{"compound": "In5P3Te3", "space_group": "P222_1", "method": "HSE", "calculated energy band gap [eV]": 0.67}
{"compound": "Ti5S8", "space_group": "C2/m", "method": "r²SCAN", "average volume per atom [A^3/atom]": 18.1}